[ωB97X-D3(BJ)] gaseous FeOCl⁺, quintet, cation of: chlorooxoiron: Hirshfeld charge on the Fe atom = 0.95 e, Hirshfeld charge on the O atom = -0.06 e, Hirshfeld charge on the Cl atom = 0.12 e, Hirshfeld spin population on the Fe atom = 3.30, Hirshfeld spin population on the O atom = 0.46, Hirshfeld spin population on the Cl atom = 0.24
[ωB97X-D3(BJ)] gaseous Fe(CO)3(NCMe)⁻, doublet, anion of: (acetonitrile)tricarbonyliron: Hirshfeld charge on the Fe atom = -0.15 e, least positive Hirshfeld charge on one carbonyl ligand = -0.31 e, most positive Hirshfeld charge on one carbonyl ligand = -0.26 e, Hirshfeld charge on the acetonitrile ligand = 0.03 e, Hirshfeld spin population on the Fe atom = 1.01, lowest Hirshfeld spin population on one carbonyl ligand = -0.03
[ωB97X-D3(BJ)] gaseous FeO2⁻, sextet, anion of: iron dioxide (remark: a ground state's spin is unsure): Hirshfeld charge on the Fe atom = 0.29 e, Hirshfeld charge on each O atom = -0.64 e, Hirshfeld spin population on the Fe atom = 4.07, Hirshfeld spin population on each O atom = 0.47
[ωB97X-D3(BJ)] gaseous Fe(CO)⁺, quartet, cation of: carbonyliron: Hirshfeld charge on the Fe atom = 0.79 e, Hirshfeld charge on the carbonyl ligand = 0.21 e, Hirshfeld spin population on the Fe atom = 3.01, Hirshfeld spin population on the carbonyl ligand = -0.01